1. α-cristobalite SiO2(101) with 4.9 NH2 per nm², band of the antisymmetric C-H stretch of CH3 bonded to N (the higher in wavenumber of 2 such; 2 modes per cell) at the reacting site after the step N-H* + Hf(NEtMe)4 → N-Hf(NEtMe)3* + HNEtMe, 1.6 nm² cell: DFT-PBEsol (remark: such values missed their lab check in r2SCAN+rVV10; one of several forms of this termination; the product may have lower forms) harmonic vibrational frequency (intensity-weighted average) 2992 cm-1
2. Si(001)-(2×1) slab with the remaining surface sites passivated by hydrogen, band of the antisymmetric Si-H stretch of SiH3 bonded to Ge (2 modes per cell) at the reacting site after the step SiH4(g) → SiH3* + H* (at the two atoms of one dimer (bare Si and bare Ge)), computational cell 2.4 nm² in area: rev-vdW-DF2 (remark: the product may have lower forms) harmonic vibrational frequency (intensity-weighted average) 2148 cm-1